| formula | symmetry | system | theory | remark | result |
|---|---|---|---|---|---|
| Sc4SbTe3 | Cmmm | - | DFT-r2SCAN | - | density of states within about 0.4 eV of the Fermi level 0.630 states/eV per atom |
| PbMgYTaO6 | F-43m | - | SevenNet-l3i5 (machine-learned potential) | - | energy of formation -2.49 eV/atom |
| Sc2In3YN6 | P3m1 | - | DFT-PBEsol | - | mean electron mass 0.50 m_e |
| FeBi6O12 | R-3 | - | DFT-HSE06 | - | theoretical band gap 0.00 eV |
| TiNb3Ga4 | Pmm2 | - | DFT-PBEsol | - | lowest optical phonon at the zone centre (negative if imaginary) 58.63 cm⁻¹ |
| MgHgZnSe3 | Imm2 | - | DFT-r2SCAN | - | mean electron mass 0.11 m_e |
| MgSn3Zn2O6 | Cmm2 | - | SG4 | - | mean electron mass 0.59 m_e |
| In4Al3P5As2 | R3m | - | DFT-HSE06 | - | lattice constant a 4.079 Å; lattice constant c 70.08 Å; density 4.168 g/cm³; mean distance to the nearest neighbour 2.454 Å; shortest distance from P to its first shell of neighbours 2.358 Å; longest distance from P to its first shell of neighbours 2.562 Å |
| V2B | I4/mcm | - | AM05 | - | density of states within about 0.2 eV of the Fermi level 0.615 states/eV per atom |
| VMoSiC3 | P3m1 | - | DFT-HSE06 | doubtful: it includes the strain energy of another functional's geometry | energy of formation 0.20 eV/atom |
| δ′-NbN | - | +1.12% shear strain between [0001] and [1-100] | PET-OMAD-S (machine-learned potential) | - | energy relative to the unstrained cell 0.716 meV/atom; shear stress 2.023 GPa |
| ZrTiSe2Te2 | P3m1 | at 1.5 GPa | rev-vdW-DF2 | - | volume 24.8 Å³/atom |